Q: What does PBEsol give for a CsCl-type NiAl bicrystal with P-for-Ni substitution at its Σ5 (310)[001] symmetric tilt boundary (solute concentration per unit boundary area: 1.29 nm⁻²) (remark: not checked against measurements)?
A: The E$_{seg}$ at the most stable site vs. the same site type in bulk NiAl (negative if bound) is -1.93 eV.